CoPdZrSi2 (space group No. 22), F222 atomic arrangement by GGA-PBEsol -> cell volume per atom 14.3 A^3/atom
ordered CdS0.25Se0.75 (space group No. 25) by evGW0@r2SCAN -> calculated direct band gap 1.637 eV
scheelite-type CaMoO4 (space group No. 88) by GGA-PBEsol -> unit cell dimension a 5.201 Å, cell length c 11.29 Å, mass per unit volume 4.349 g/cm^3, average nearest-neighbour interatomic distance 1.886 Å; vs experimental value: a = 5.23, c = 11.44 Å, density 4.3 g/cm³ (powellite)
Na2LiCa6N3S3 (space group No. 12) by r²SCAN -> calculated direct band gap 1.341 eV